Calculated properties

r2SCAN gives HgLiO in #139 a heat of formation of -1.20 eV per atom.

r2SCAN predicts that Ni<sub>13</sub>Mn<sub>3</sub>Er<sub>4</sub>B<sub>4</sub> in #38 (remark: 4f moments left out) has a max. atomic moment of 3.36 μB, a J<sub>s</sub> of 0.00 T, an absolute spin polarisation at the Fermi level of 0.00 % and an energy gain of the FM state over the most stable alternative spin configuration of -77 meV per magnetic atom.

r2SCAN+rVV10 gives Ga<sub>2</sub>Cu<sub>3</sub>P<sub>4</sub> in #63 a magnetic moment of 0.00 μB/atom.

r2SCAN predicts that the (2 0 -1) face of In<sub>2</sub>CoLa<sub>6</sub> in #139 (spin-paired calculation) has a work function Φ of 2.81 eV.